Calculated properties

Li$_2$TaNbO$_6$ (R3), +0.8% (0001) biaxial strain by PBEsol (remark: doubtful) -> mean electron mass 1.32 electron masses